First-principles data

At the r2SCAN level, PdK4O4 in I4/m shows an E_form of -1.14 eV/atom. According to r2SCAN, CuPdYLa in Amm2 has an E_form of -0.53 eV/atom.